Calculations on rhombohedral double perovskite Ba2BiTaO6 (under an applied pressure of 6 GPa) with DFT (PBEsol) yield a volume of 14.9 Å³/atom.
With MACE-MPA-0 (machine-learned potential), we obtain for Ca4Sn3O10 (space group I4/mmm) (remark: without LO-TO splitting) a top optical phonon of 750 cm-1.
With HISS, we obtain for NaCl-type ytterbium arsenide (remark: without LO-TO splitting) a top optical phonon of 164 cm-1.
With rev-vdW-DF2, we obtain for SiGe2C (space group P3m1) a calculated band gap of 0.00 eV.